Simulation summary

isolated neutral In–Ba atom pair, lowest state found, E(AB) − E(A) − E(B) / scalar-relativistic Hartree-Fock (remark: not checked against measurements) / E_int at R = 0.35 Å 9825.2 eV / E_int at R = 0.4 Å 6883.5 eV / E_int at R = 0.45 Å 4959.2 eV / E_int at R = 0.5 Å 3660.9 eV / E_int at R = 0.6 Å 2050.9 eV / E_int at R = 0.7 Å 1218.4 eV
amorphous InGaZnO4 of low density (4.75 g/cm³), O atom (neighbours In at 2.07 Å (which has 5 O), In at 2.15 Å (6 O), In at 2.17 Å (4 O), In at 2.27 Å (6 O); 2.79 Å from the defect) at an O vacancy (charge +1; the missing O was bonded to 3 In; nearest metals In at 2.0 Å, In at 2.2 Å, In at 2.3 Å, Ga at 3.3 Å and Ga at 3.7 Å) / HSE06 on r²SCAN geometries (remark: not checked against measurements; a learned potential made the glass; this form is never the stable one in HSE06) / isotropic component of the ¹⁷O hyperfine tensor -90.0 MHz / smallest-magnitude principal value of the ¹⁷O hyperfine tensor -73.0 MHz / principal ¹⁷O HFCC (middle in magnitude) -74.0 MHz / ¹⁷O hyperfine tensor eigenvalue of greatest magnitude -123 MHz
gaseous Ta(CF3)Cl4, name: tetrachloro(trifluoromethyl)tantalum / B2GP-PLYP-D3(BJ)//ωB97X-D3(BJ) (remark: not checked against measurements) / vertical ionization energy 10.92 eV / ionization energy (adiabatic) 9.05 eV / vertical first electron affinity 2.18 eV / adiabatic electron affinity Eea 2.66 eV / vertical electron detachment energy of the anion 3.09 eV
silicon (Si), Cd at a substitutional site / hybrid DFT (HSE06) (remark: a charge may not be stable) / ε(2-/-) − Ev 0.95 eV / Ec − ε(2-/-) 0.19 eV [observed: Si (Fd-3m): defect level above the valence band 0.55 eV (for Cd, double acceptor, (0/-), substitutional), defect level below the conduction band 0.45 eV (for Cd, double acceptor, substitutional)]
clean tungsten (110) surface, reaction [C4H12NSi]* + MoCp2H2 → H* + [C4H12NSi]MoH(C5H5)2* (MoCp2H2 = bis(cyclopentadienyl)dihydridomolybdenum) at a full inhibitor layer of bis(dimethylamino)dimethylsilane (bound by SiMe2(NMe2)2 → SiC4H12N* + C2H6N*; 1.3 per nm²), surface cell area 1.48 nm² / optB88-vdW//r²SCAN+rVV10 (remark: not checked against measurements; from a constrained structure, not a true saddle) / ΔETS (vs. separated reactants) 2.27 eV / barrier height measured from the adsorbed state 3.08 eV
activated complex through which WCl6 and AlH3 exchange ligands in the gas phase to form WHCl5 and AlH2Cl, reaction path with spin multiplicity 1 / ωB97X-D3(BJ) / imaginary frequency magnitude 170 cm^-1 / Hirshfeld fragment charge (first reactant) 0.28 e
V_Si defect near SiO2-covered Si(001) (model 3), in Si, 8.8 Å from interface 2, site coordinated by 4 Si, EF at the Si VBM, chemical potential referenced to Si / DFT (r2SCAN) (remark: one site in one model; a nearby site is lower; a lower state of another sort isn't counted; the defect moves or rebonds away from this site; the carrier is trapped on other atoms nearby; not checked against measurements) / ΔHf (q = -2) 5.12 eV
germanium (Ge), Li in an interstitial position, N_defect = 1e20 cm^-3, charge state +1, free-carrier scattering omitted / PBEsol (partly with r²SCAN force constants) + T-matrix and Boltzmann transport (remark: the same calculation in r2SCAN missed its lab check on dopants that give free carriers; the host's gap nearly or wholly closes in this functional) / mean phonon-defect scattering rate τ⁻¹ at a frequency of 0.5 THz 0.0021 ns⁻¹ / mean phonon-defect scattering rate τ⁻¹ at a frequency of 1 THz 0.048 ns⁻¹ / mean phonon-defect scattering rate τ⁻¹ at a frequency of 1.5 THz 0.59 ns⁻¹ / mean phonon-defect scattering rate τ⁻¹ at a frequency of 2 THz 8.0 ns⁻¹ / mean phonon-defect scattering rate τ⁻¹ at a frequency of 3 THz 24 ns⁻¹ / mean phonon-defect scattering rate τ⁻¹ at a frequency of 4 THz 5.9 ns⁻¹
a-Si3N4 with an areal density of 4.3 per nm² for NH2 and 4.3 per nm² for NH, reaction [CHO2]* + Mo(CO)6 → [CHO2]Mo(CO)5* + CO at a full inhibitor layer of HCOOH (bound by HCOOH + NH2* → CHO2* + NH3; 4.3 per nm²), surface cell area 1.16 nm² / HSE06-D3(BJ)//r²SCAN+rVV10 (remark: not checked against measurements; its edge-sharing tetrahedra may be unusually reactive; one patch of a glass that a learned potential made; the separated products may be too high; the slab has a lower form) / ΔE, separated reactants → separated products 0.48 eV
Ru(0001) surface with a 1/4 ML p(2×2) oxygen adlayer in hcp hollow sites, C atom (bonded to 3 H and N; one of 8 alike) of intact adsorbed Mo(NMe2)4, 0.99 nm⁻² coverage / RPBE ΔSCF on r²SCAN+rVV10 geometries (remark: its lab check passed, but had no case like this; partly dissociated, with a bond stretched by over 18%) / C 1s binding energy (referenced to the Fermi level, calibrated to one measured line) 284.93 eV
gaseous Si(SiCl3)Cl2⁺, singlet, cation of: dichloro(trichlorosilyl)silicon / ωB97X-D3(BJ) / Hirshfeld partial charge on the central silicon atom 0.48 e / Hirshfeld charge on the trichlorosilyl ligand 0.35 e / Hirshfeld net atomic charge of each chlorine atom bonded only to the central silicon atom 0.09 e
an N dangling bond (backed by three Ga) near the interface of HfO2 on GaN(0001), 1.1 Å into the GaN from interface 2, the N face, (000-1), of GaN against HfO2, total charge 0, reaction: N• + H2 → N-H + H / HSE06 + transition-state theory with a kT/h prefactor (remark: one path at one site in one model; the released atom ends up bonded, not free; may include a change elsewhere in the stack; not checked against measurements) / log10 of the ZPE-corrected reverse rate constant in s⁻¹ at 125 °C -3.3 / log10 of the ZPE-corrected reverse rate constant in s⁻¹ at 400 °C 3.5